Simulation summary

crystal, symmetry, system, method, remark, result
CuScO2 (copper scandium oxide), P-6m2, -, DFT-PBEsol, -, density 4.845 g/cm³; mean distance to the nearest neighbour 2.092 Å; lattice constant a 3.623 Å; lattice constant c 4.236 Å; mean distance from the Sc site to its 4 nearest neighbours 2.098 Å
Mo4S3Se5, P3m1, P3m1 atomic arrangement with 15% mixed pairs, DFT (LDA), doubtful: it includes the strain energy of another functional's geometry, formation energy -0.85 eV/atom
Ti-W-Nb-Co compound TiW2NbCo8, P3m1, -, DFT-PBE, doubtful: it includes the strain energy of another functional's geometry, formation energy -0.08 eV/atom
PbZrO3, P4mm, "-2.25% biaxial strain in the (001) plane, other dimensions held", PET-MAD-S 1.6 (machine-learned potential), -, lowest optical phonon at the zone centre (negative if imaginary) -47.66 cm⁻¹
Zn3SSeTe, P3m1, -0.75% equibiaxial strain in (0001), PBE+D3(BJ), -, volume 23.0 Å³/atom
cobalt nickel silicide (CoNiSi4), P4/mmm, [001] axis strained uniaxially by +1%, DFT-PBE, -, lattice constant a 3.791 Å; lattice constant c 5.439 Å; density 4.886 g/cm³; mean distance to the nearest neighbour 2.323 Å; shortest distance from Si to its first shell of neighbours 2.318 Å; longest distance from Si to its first shell of neighbours 2.769 Å
yttrium indium aluminum nitride (YInAlN3), Imm2, under an applied pressure of 8 GPa, DFT-PBEsol, -, volume 11.4 Å³/atom
bismuth indium gallium selenide (BiIn2GaSe6), R3, -, DFT-PBE, -, hole mass (harmonic mean over directions) 0.578 m_e